* Ag2Co2US6 (space group C2/m): r2SCAN E$_{form}$ -0.7 eV per atom
* orthorhombic Ga4 La1 Sr2 (space group #71): r2SCAN real part of the dielectric function at 633 nm 2.3, imaginary part of the dielectric constant at a wavelength of 633 nm 16
* ZrNi2Ir (space group Pmmn): r2SCAN 4d orbital population per Zr atom (occupied states) 3.1, mean energy of the filled zirconium 4d states measured from the Fermi level -2.93 eV, 3d orbital population per Ni atom (occupied states) 8.8, mean energy of the filled nickel 3d states measured from the Fermi level -1.91 eV, 5d orbital population per Ir atom (occupied states) 8.0, mean energy of the filled iridium 5d states measured from the Fermi level -3.16 eV
* tetragonal Au3 Ba2 Ga1 Sb4 (space group #115): r2SCAN+rVV10 mean atomic volume 27 Å³ per atom
* tetragonal Al1 Bi4 Sr4 (space group #137): r2SCAN+rVV10 E$_{form}$ -0.9 eV per atom
* YTaN2 (space group Pnma): r2SCAN electric field gradient V$_{zz}$ at Y -3.38 ×10²¹ V/m², electric field gradient asymmetry η at the yttrium nucleus 0.27, electric field gradient V$_{zz}$ at Ta 18.4 ×10²¹ V/m², electric field gradient asymmetry η at the tantalum nucleus 0.22, unsigned quadrupole coupling constant (QCC) of Ta 1410 MHz, highest Ta NQR frequency 301 MHz
* NaAcBe2H8 (space group P-3): r2SCAN electron DOS mass m$_{de}$ 5.8 m_0, conduction-band effective DOS at room temperature 3.5e+20 per cm³, E$_{CB2}$ − E$_{CB1}$ 0.00 eV, hole effective mass 2.0 m_0, density of states effective mass of holes 7.4 m_0, 300 K effective density of valence-band states N$_{V}$ 5e+20 per cm³
* monoclinic Ba3 N2 Sn2 (space group #11): r2SCAN+rVV10 real part of the dielectric function at 633 nm 10, imaginary part of the dielectric constant at a wavelength of 633 nm 7.7